According to PBEsol, SnO2 (Fd-3m) (remark: without LO-TO splitting) has an ω_max(Γ) of 946 cm-1. In experiments on SnO2 (rutile, P42/mnm), the highest zone-centre phonon is 782 cm⁻¹ (single crystal, B2g). According to LDA (VWN), δ-niobium(III) nitride has a density of states within about 0.2 eV of the Fermi energy of 0.478 states/eV per atom.